formula, functional, remark, result
Pm-3m TbHg(111) on R-3m Ti8C5(0001), r2SCAN+rVV10, -, work of separation 2.99 J/m²; shortest distance across 2.35 Å; contact potential -2.11 eV
Cmc21 K2S3(110) on P-3m1 Hf2N2S(0001), r2SCAN+rVV10, -, work of separation 0.54 J/m²; shortest distance across 2.61 Å; interface dipole -1.61 eV
orthorhombic FeAl6 (111) deposited on orthorhombic Si2CN4 (100), r2SCAN+rVV10, this method failed a lab check: work of separation, work of separation 1.49 J/m²
fluorite-type CaF2 (110)–Re (0001) interface, r2SCAN+rVV10, this method failed a lab check: a work of adhesion's change between two substrates, work of separation 0.54 J/m²; work of adhesion (at most twice the metal's surface energy) 0.54 J/m²; contact angle 146 degrees
CsCl-type TiRe (110) deposited on orthorhombic Ca2Ge (100), r2SCAN+rVV10, this method failed a lab check: work of separation, work of separation 1.81 J/m²
body-centered cubic Na (110) deposited on monoclinic HfZrO4 (001) [ferroelectric hafnia (100)], r2SCAN+rVV10, this method failed a lab check: work of separation, work of separation 0.89 J/m²
P21/c La2SiO5(10-1) on P-3m1 HfS2(0001), r2SCAN+rVV10, -, work of separation 0.34 J/m²; shortest distance across 2.92 Å; interface dipole 0.14 eV
cubic PbSe (110) deposited on cubic SiGe (110), r2SCAN+rVV10, -, work of separation 1.16 J/m²; shortest distance across 2.31 Å; interface dipole -0.70 eV
trigonal Sc2C (0001) deposited on tetragonal YPO4 (100), r2SCAN+rVV10, this method failed a lab check: work of separation, work of separation 1.31 J/m²
orthorhombic HfSi2 (021) deposited on tetragonal Ga2AsP (112) [zincblende (110)], r2SCAN+rVV10, this method failed a lab check: work of separation, work of separation 1.21 J/m²
hexagonal CdSe (11-20) deposited on trigonal CaSb2O6 (10-12), r2SCAN+rVV10, -, work of separation 0.83 J/m²; shortest distance across 2.24 Å; interface dipole 0.15 eV
tetragonal TeO2 (110) deposited on trigonal ZrSe2 (0001), r2SCAN+rVV10, -, work of separation 0.20 J/m²; shortest distance across 3.30 Å
orthorhombic PtSi (101) deposited on cubic KNiF3 (110), r2SCAN+rVV10, this method failed a lab check: work of separation, work of separation 0.63 J/m²
chalcopyrite AgInTe2 (110) deposited on trigonal Ho2O2Se (01-11), r2SCAN+rVV10, -, work of separation 0.40 J/m²; shortest distance across 2.77 Å; interface dipole 0.82 eV
C2/m As2Te3(001) on P-3m1 Li2CeP2(0001), r2SCAN+rVV10, -, work of separation 0.48 J/m²; shortest distance across 2.56 Å; interface dipole 1.17 eV
Pm-3m ScPd3(111) on P21/c MoO2(010), r2SCAN+rVV10, -, work of separation 2.20 J/m²; shortest distance across 2.09 Å; contact potential -1.62 eV
tetragonal Si3Ge (112) [diamond structure (110)] deposited on cubic CsH (110), r2SCAN+rVV10, -, work of separation 1.08 J/m²; shortest distance across 1.52 Å; interface dipole 3.41 eV
InSe (0001) (P-6m2) deposited on cubic BaZrO3 (100), r2SCAN+rVV10, -, work of separation 0.35 J/m²; shortest distance across 3.22 Å; interface dipole -0.10 eV
cubic FeRh (110) deposited on orthorhombic Sc2Te3 (001), r2SCAN+rVV10, this method failed a lab check: work of separation, work of separation 1.45 J/m²
hexagonal TaB2 (10-11) deposited on orthorhombic In4Te3 (010), r2SCAN+rVV10, this method failed a lab check: work of separation, work of separation 0.51 J/m²
body-centered cubic Nb (110) deposited on monoclinic Cu2SiSe3 (010), r2SCAN+rVV10, this method failed a lab check: work of separation, work of separation 2.98 J/m²
rhombohedral PtTe (0001) deposited on monoclinic Ta2O5 (110), r2SCAN+rVV10, this method failed a lab check: work of separation, work of separation 0.51 J/m²
cubic LuS (100) deposited on rhombohedral BaGeF6 (01-12), r2SCAN+rVV10, this method failed a lab check: work of separation, work of separation 0.45 J/m²
cubic ScSe (100) deposited on hexagonal WN (10-10), r2SCAN+rVV10, -, work of separation 2.20 J/m²; shortest distance across 2.05 Å; contact potential -2.01 eV